Simulation summary

O-deficient site (V_O) with 2 H added, close to the a-Al₂O₃/a-InGaZnO₄ interface, at a depth of 0.2 Å in amorphous InGaZnO₄ from interface 1 by hybrid DFT (HSE06) (remark: one site in one model; a lower structure may be missing; includes a wider rearrangement of the stack; not checked against measurements) → binding energy (positive if bound) relative to 2 separate atoms of interstitial H 4.7 Å into the amorphous InGaZnO₄, Fermi level at the CBM of amorphous InGaZnO₄ -0.98 eV